Simulation summary

When CrMgLa2O6 in P-1 is calculated with hybrid DFT (HSE06), the calculated bandgap is 2.5 eV.